crystal	system	theory	remark	result
amorphous oxide of In and Ga in the atomic ratio 1:2	O atom (bonded to 2 In and 1 Ga; 3.30 Å from the defect) at an O vacancy (charge +2; the missing O was bonded to 1 In and 2 Ga; nearest metals Ga at 2.0 Å, Ga at 2.3 Å, In at 2.5 Å, Ga at 2.9 Å and Ga at 3.1 Å)	LAK on r²SCAN geometries	such values missed their lab check; a learned potential made the glass	quadrupole coupling C_Q of ¹⁷O 4.01 MHz
amorphous Ga-Zn oxide (Ga:Zn = 5:1)	O atom (bonded to 3 Ga; 2.07 Å from the defect) at an O vacancy (charge 0; the missing O was bonded to 3 Ga; nearest metals Ga at 1.5 Å, Ga at 1.6 Å, Ga at 2.3 Å, Ga at 3.4 Å and Ga at 3.4 Å)	HSE06 on r²SCAN geometries	such values missed their lab check; a learned potential made the glass	quadrupole coupling C_Q of ¹⁷O 5.97 MHz
low-density non-crystalline InGaZnO4 (mass density 4.75 g/cm³)	O atom (bonded to 2 In and 2 Ga; 3.13 Å from the defect) at an O vacancy holding one H (charge -1; as H on metal; the missing O was bonded to 3 In; nearest metals In at 1.7 Å, In at 1.7 Å, In at 2.2 Å, Zn at 3.1 Å and Zn at 3.3 Å)	r2SCAN meta-GGA	such values missed their lab check; a learned potential made the glass; it may ionize in a larger cell; metals trap two of the electrons, and in HSE06 such forms are almost never as stable as charge +1	quadrupole coupling C_Q of ¹⁷O 2.04 MHz; field-gradient asymmetry η 0.69
amorphous oxide of Ga and Zn in the atomic ratio 2:1	O atom (bonded to 2 Ga and 1 Zn; 2.88 Å from the defect) at an O vacancy holding one H (charge -1; as H on metal; the missing O was bonded to 3 Ga; nearest metals Ga at 1.5 Å, Ga at 2.0 Å, Zn at 2.7 Å, Ga at 2.8 Å and Zn at 3.4 Å)	r2SCAN meta-GGA	such values missed their lab check; a learned potential made the glass; metals trap two of the electrons	quadrupole coupling C_Q of ¹⁷O 4.51 MHz; field-gradient asymmetry η 0.52
amorphous Ga2O3	O atom (bonded to 3 Ga; 3.78 Å from the defect) at interstitial H (charge +1; as a hydroxyl; nearest metals Ga at 2.5 Å, Ga at 2.5 Å, Ga at 2.8 Å, Ga at 2.9 Å and Ga at 3.2 Å)	r2SCAN meta-GGA	such values missed their lab check; a learned potential made the glass; includes a lasting rearrangement of the glass	quadrupole coupling C_Q of ¹⁷O 6.07 MHz; field-gradient asymmetry η 0.17
amorphous oxide of Ga and Zn in the atomic ratio 1:1	O atom (bonded to 2 Ga and 2 Zn at 1.86 to 2.14 Å), defect-free, quenched sample 4	HSE06 on r²SCAN geometries	such values missed their lab check; a learned potential made the glass	quadrupole coupling C_Q of ¹⁷O -2.34 MHz
amorphous oxide of In and Zn in the atomic ratio 2:1	O atom (bonded to 3 In; 1.73 Å from the defect) at interstitial H (charge +1; as a hydroxyl; nearest metals In at 2.6 Å, In at 2.7 Å, In at 3.0 Å, In at 3.1 Å and In at 3.1 Å)	r2SCAN meta-GGA	such values missed their lab check; a learned potential made the glass; includes a lasting rearrangement of the glass	quadrupole coupling C_Q of ¹⁷O -2.36 MHz; field-gradient asymmetry η 0.85
amorphous oxide of In and Zn in the atomic ratio 1:3	O atom (of a hydroxyl; neighbours Zn at 1.91 Å (which has 4 O), In at 2.16 Å (5 O), In at 2.17 Å (6 O); H at 1.073 Å; 1.07 Å from the defect) at interstitial H (charge +1; as a hydroxyl; nearest metals Zn at 2.4 Å, Zn at 2.5 Å, In at 2.6 Å, In at 2.7 Å and In at 2.7 Å)	LAK on r²SCAN geometries	such values missed their lab check; a learned potential made the glass	quadrupole coupling C_Q of ¹⁷O 2.37 MHz; field-gradient asymmetry η 0.45
amorphous oxide of In and Ga in the atomic ratio 1:1	O atom (bonded to 2 In and 1 Ga at 1.79 to 2.12 Å), defect-free, quenched sample 5	HSE06 on r²SCAN geometries	such values missed their lab check; a learned potential made the glass	quadrupole coupling C_Q of ¹⁷O 5.87 MHz
a-In–Ga–Zn–O with cation ratio In:Ga:Zn = 1:1:2	O atom (bonded to 2 In and 1 Zn; 2.55 Å from the defect) at an O vacancy holding two H (charge 0; as two H on metals; the missing O was bonded to 2 In and 2 Zn; nearest metals Zn at 1.8 Å, In at 2.2 Å, In at 2.4 Å, Zn at 2.6 Å and Ga at 3.3 Å)	r2SCAN meta-GGA	such values missed their lab check; a learned potential made the glass	quadrupole coupling C_Q of ¹⁷O 3.90 MHz; field-gradient asymmetry η 0.11
a-In–Ga–Zn–O with cation ratio In:Ga:Zn = 3:2:1	O atom (bonded to 4 In; 3.46 Å from the defect) at an O vacancy (charge +2; the missing O was bonded to 4 In; nearest metals In at 2.2 Å, In at 2.4 Å, In at 2.5 Å, In at 2.5 Å and In at 3.0 Å)	HSE06 on r²SCAN geometries	such values missed their lab check; a learned potential made the glass	quadrupole coupling C_Q of ¹⁷O -2.51 MHz
a-In–Ga–Zn–O with cation ratio In:Ga:Zn = 1:1:4	O atom (bonded to 1 In and 3 Zn; 3.45 Å from the defect) at an O vacancy holding one H (charge -1; as H on metal; the missing O was bonded to 1 In and 2 Zn; nearest metals Zn at 1.6 Å, Zn at 1.8 Å, In at 1.8 Å, Zn at 2.8 Å and In at 2.9 Å)	HSE06 on r²SCAN geometries	such values missed their lab check; a learned potential made the glass; metals trap two of the electrons, and in HSE06 such forms are almost never as stable as charge +1; the sign means little, as η is near 1	quadrupole coupling C_Q of ¹⁷O -2.66 MHz
amorphous oxide of In and Ga in the atomic ratio 2:1	O atom (bonded to 3 In; 3.74 Å from the defect) at interstitial H (charge +1; as a hydroxyl; nearest metals In at 2.3 Å, Ga at 2.4 Å, Ga at 2.7 Å, In at 3.0 Å and In at 3.2 Å)	HSE06 on r²SCAN geometries	such values missed their lab check; a learned potential made the glass	quadrupole coupling C_Q of ¹⁷O 5.13 MHz
glassy In2O3	O atom (neighbours In at 2.11 Å (which has 5 O), In at 2.18 Å (5 O), In at 2.27 Å (6 O), In at 2.27 Å (6 O); 2.71 Å from the defect) at an O vacancy (charge 0; the missing O was bonded to 4 In; nearest metals In at 2.0 Å, In at 2.1 Å, In at 2.3 Å, In at 2.8 Å and In at 3.4 Å)	LAK on r²SCAN geometries	such values missed their lab check; a learned potential made the glass; the structure isn't a minimum in HSE06; it may ionize in a larger cell; the sign means little, as η is near 1	quadrupole coupling C_Q of ¹⁷O -1.58 MHz; field-gradient asymmetry η 0.89
amorphous In-Ga-Zn oxide (In:Ga:Zn = 5:1:6)	O atom (bonded to 1 In and 3 Zn; 3.00 Å from the defect) at an O vacancy (charge 0; the missing O was bonded to 4 Zn; nearest metals Zn at 1.5 Å, Zn at 1.6 Å, Zn at 1.7 Å, Zn at 2.9 Å and Zn at 3.2 Å)	r2SCAN meta-GGA	such values missed their lab check; a learned potential made the glass	quadrupole coupling C_Q of ¹⁷O -1.76 MHz; field-gradient asymmetry η 0.54
a-In–Ga–Zn–O with cation ratio In:Ga:Zn = 2:1:1	O atom (bonded to 2 In, 1 Ga and 1 Zn; 3.24 Å from the defect) at an O vacancy holding one H (charge +1; as H on metal; the missing O was bonded to 1 In, 2 Ga and 1 Zn; nearest metals Ga at 1.8 Å, Zn at 1.8 Å, In at 2.2 Å, Ga at 2.9 Å and In at 3.7 Å)	HSE06 on r²SCAN geometries	such values missed their lab check; a learned potential made the glass	quadrupole coupling C_Q of ¹⁷O 1.98 MHz